When rhombohedral TlCaF₃ (R3c) is calculated with r²SCAN, the magnetic moment is 0.0 μB/atom.